DFT results

We ran rev-vdW-DF2 on Si₂H₆* on CH₂CHCH₂-precovered Ni-terminated δ-Ni₂Si(100) (cell axes ordered b < a < c, 2.9 CH₂CHCH₂ per nm²) (1.05 nm² surface supercell) (remark: the layer rearranges into a higher form than its reference, and a lower one may exist; it may split as it lands) and found that its sum of net atomic Bader charges over the adsorbate is -0.10 e, its ΔΦ_ads is -0.01 eV and its highest harmonic vibrational frequency of the adsorbate is 2087 1/cm.